Computed values

At the DFT (r2SCAN) level, orthorhombic YSc3Au2 (Pmc21, No. 26) shows a calculated Eg of 0.00 eV.
According to DFT (r2SCAN), monoclinic YMg11Au (C2/m, No. 12) has a σ_abs/V for a small spherical nanoparticle in water at λ = 400–700 nm of 11 μm²/μm³ and a σ_abs/V for a small spherical nanoparticle in water at λ = 700–1350 nm of 3.1 μm²/μm³.
According to DFT (r2SCAN), monoclinic Sc4Pd3Pt2 (C2/m, No. 12) has a spectral extent of optical hyperbolicity of 0.00 eV and an absorptive part ε2 of the interband dielectric function averaged from 800 to 2500 nm of 37.
At the r2SCAN+U level, rhombohedral Co2Ti3Nb(PO4)6 (R3, No. 146) shows a ⟨V_Bader⟩(Co) of 11.8 Å³, a ⟨V_Bader⟩(Ti) of 7.5 Å³, a ⟨V_Bader⟩(Nb) of 9.2 Å³, a ⟨V_Bader⟩(P) of 2.8 Å³ and a ⟨V_Bader⟩(O) of 15.4 Å³.